formula & system & functional & remark & result \\
\hline
vapor-phase ligand metathesis of PtF6 with AlH(CH3)2 giving PtHF5 and Al(CH3)2F & - & PW6B95-D3(BJ)//ωB97X-D3(BJ) & not checked against measurements; a species has a lower, rearranged form; strong spin-orbit coupling is left out & molar reaction enthalpy ΔrH at T = 298 K -297.5 kJ/mol \\
gas-phase reaction SiH2Br2 → SiHBr2 + H & - & RPBE//PBE0-D3(BJ) & not checked against measurements & enthalpy change for the reaction at 298 K 337.7 kJ/mol \\
gas-phase reaction GeH3(tBu) → GeH2 + isobutane & - & PBE0-D3(BJ) & not checked against measurements & ΔH(298 K) of reaction 137.6 kJ/mol; reaction entropy change at 298 K, 1 bar 160 J/(mol K) \\
gas-phase reaction SiO → O + Si & - & CCSD(T)//PBE0-D3(BJ) & not checked against measurements & enthalpy change for the reaction at 298 K 781.4 kJ/mol \\
the gas-phase reaction Te(NEtMe)2 + NH3 → Te(NH2)(NEtMe) + HNEtMe & - & PBE0-D3(BJ) & not checked against measurements & ΔH(298 K) of reaction 9.8 kJ/mol; reaction entropy change at 298 K, 1 bar 41 J/(mol K) \\
reaction BCl3(g) + SiHCl3(g) → BCl2SiCl3(g) + HCl(g) & - & r2SCAN-D4//ωB97X-D3(BJ) & not checked against measurements & molar reaction enthalpy ΔrH at T = 298 K 89.4 kJ/mol \\
gas-phase protolysis Ti(N(CH3)2)3Cp + HCl → Ti(N(CH3)2)2CpCl + HN(CH3)2 & - & r2SCAN-D4//ωB97X-D3(BJ) & the same calculation in ωB97M-V missed its lab check on transition metals' reaction enthalpies & molar reaction enthalpy ΔrH at T = 298 K -106.5 kJ/mol \\
the gas-phase reaction MoOCl → MoO + Cl & - & r2SCAN+rVV10//PBE0-D3(BJ) & - & enthalpy change for the reaction at 298 K 465.7 kJ/mol \\
gas-phase reaction W(NMe2)6 + NH3 → W(NH2)(NMe2)5 + HNMe2 & - & ωB97M(2)//PBE0-D3(BJ) & not checked against measurements & ΔH(298 K) of reaction 24.7 kJ/mol \\
gas-phase reaction Ru(C6H6) + Si(OH)(NH2)3 → RuH(OSi(NH2)3)(C6H6) & second reactant: a molecular model of a silanol on nitride; surface modeled: silicon nitride & r2SCAN-D4//ωB97X-D3(BJ) (ωB97X-V for some structures) & not checked against measurements & molar reaction enthalpy ΔrH at T = 298 K -183.8 kJ/mol \\
vapor-phase HCHO addition to RuO4 producing RuO2(HCOO)(OH) & - & r2SCAN-D4//ωB97X-D3(BJ) & not checked against measurements & molar reaction enthalpy ΔrH at T = 298 K -203.9 kJ/mol \\
gas-phase reaction AlCpI2 → AlCpI + I & - & PBE0-D3(BJ) & not checked against measurements & enthalpy change for the reaction at 298 K 305.3 kJ/mol; ΔS at 298 K and 1 bar 139 J/(mol K) \\
vapor-phase ligand metathesis of CuCl with SiH2Cl2 giving CuH and SiHCl3 & - & PW6B95-D3(BJ)//ωB97X-D3(BJ) & not checked against measurements & molar reaction enthalpy ΔrH at T = 298 K 25.6 kJ/mol \\
gas-phase reaction Mg(OiPr)2 → MgH(OiPr) + Me2CO & - & PBE0-D3(BJ) & not checked against measurements & ΔH(298 K) of reaction 154.9 kJ/mol; reaction entropy change at 298 K, 1 bar 167 J/(mol K) \\
the gas-phase protolysis Si(CH3)3(N(CH3)2) + HI → SiI(CH3)2(N(CH3)2) + CH4 & - & r2SCAN-D4//ωB97X-D3(BJ) & - & molar reaction enthalpy ΔrH at T = 298 K -111.7 kJ/mol \\
gas-phase reaction cyclo[CH2CH2CH2CHCH] → CpH + H2 & - & r2SCAN-D4//PBE0-D3(BJ) & not checked against measurements & enthalpy change for the reaction at 298 K 98.1 kJ/mol \\
gas-phase reaction cyclo[C(C(CH3)2)CHCHC(CH2)CHCH] → cyclo[C(C(CH2)(CH3))CHCHC(CH2)CHCH] + H & - & rev-vdW-DF2//PBE0-D3(BJ) & - & enthalpy change for the reaction at 298 K 285.2 kJ/mol \\
gas-phase reaction Al(N(CH3)2)2(acac) → Al(N(CH3)2)(acac) + N(CH3)2 & acac: acetylacetonate & r2SCAN+rVV10//PBE0-D3(BJ) & not checked against measurements & enthalpy change for the reaction at 298 K 339.5 kJ/mol \\
gas-phase reaction Zn(OiPr)2 → Zn(OH)(OiPr) + propene & - & ωB97M(2)//PBE0-D3(BJ) & not checked against measurements & ΔH(298 K) of reaction 60.0 kJ/mol \\
gas-phase reaction Ge(vinyl)4 → GeH(vinyl)3 + C2H2 & - & r2SCAN-D4//PBE0-D3(BJ) & not checked against measurements & ΔH(298 K) of reaction 175.9 kJ/mol \\
gas-phase reaction SiCl2I2 → SiCl2 + I2 & - & r2SCAN+rVV10//PBE0-D3(BJ) & not checked against measurements & enthalpy change for the reaction at 298 K 297.0 kJ/mol \\
gas-phase reaction HfCpCl3 + C6H5OH → Hf(OC6H5)CpCl2 + HCl & second reactant: a molecular model of a phenolic hydroxyl; surface modeled: an oxidised carbon mask, or a resist & ωB97M-V//ωB97X-D3(BJ) & not checked against measurements & molar reaction enthalpy ΔrH at T = 298 K 7.9 kJ/mol; reaction Gibbs free energy (T = 100 °C, p = 1 bar) 23.8 kJ/mol; reaction Gibbs free energy (T = 200 °C, p = 1 bar) 29.0 kJ/mol; reaction Gibbs free energy (T = 300 °C, p = 1 bar) 34.3 kJ/mol; reaction Gibbs free energy (T = 400 °C, p = 1 bar) 39.6 kJ/mol \\
vapor-phase conversion of MoF6 and CH3 into MoF5 and CH3F by an abstraction mechanism & - & CCSD(T)//ωB97X-D3(BJ) & the same calculation in ωB97M-V missed its lab check on transition metals' reaction enthalpies & molar reaction enthalpy ΔrH at T = 298 K -102.7 kJ/mol \\
the gas-phase ligand exchange GaF3 + Al(CH3)2Cl → GaClF2 + Al(CH3)2F & - & PBE0-D3(BJ)//ωB97X-D3(BJ) & not checked against measurements & molar reaction enthalpy ΔrH at T = 298 K -55.9 kJ/mol \\